With r2SCAN, we obtain for GaAlAsSb [P3m1] (at 6 GPa) a volume per atom of 23.8 Å3/atom.